As measured, unstrained WSe2 (P63/mmc) has a refractive index of 4.5 (at 589 nm, only one index listed).
Q: What does DD-RSH-CAM give for 2H-WSe₂ (+3.38% shear strain between [1-100] and [11-20])?
A: The strong-absorption onset (α = 10 μm⁻¹) is 2.095 eV, the spectral reflectance at 589 nm is 38.70 %, the 589 nm refractive index is 4.232, the extinction coefficient at 589 nm is 0.492, the 193 nm refractive index is 2.286 and the extinction coefficient at 193 nm is 2.683.

Task: estimate the DFT (PBEsol) result for NpCl₃ (P6₃/m, hexagonal) (+0.5% uniaxial strain along [0001]).
Answer: strong-absorption onset (α = 10 μm⁻¹) 3.199 eV, spectral reflectance at 589 nm 16.32 %, 589 nm refractive index 2.355, extinction coefficient at 589 nm 0.030, 193 nm refractive index 2.696 and extinction coefficient at 193 nm 0.694

Task: estimate the evGW0@PBEsol result for PdTeO3 (P21/m) (+2% biaxial strain in the (001) plane).
Answer: strong-absorption onset (α = 10 μm⁻¹) 3.003 eV, spectral reflectance at 589 nm 17.98 %, 589 nm refractive index 2.472, extinction coefficient at 589 nm 0.001, 193 nm refractive index 2.207 and extinction coefficient at 193 nm 1.225

Q: What does DFT (r2SCAN) give for RbFeO₆I (P312, trigonal) (at 5 GPa)?
A: The strong-absorption onset (α = 10 μm⁻¹) is 2.717 eV and the 589 nm refractive index is 2.346.